First-principles data

Q: What does r2SCAN ΔSCF on r2SCAN+rVV10 geometries give for an N atom (bonded to 2 C and Si, and to Ti of the surface; one of 2 alike) of intact adsorbed SiH(NMe2)3 on pristine TiN(100) (0.86 nm⁻² coverage) (remark: its lab check passed, but had no case like this)?
A: The N 1s XPS shift due to initial-state effects, measured from the substrate's own peak is 0.92 eV.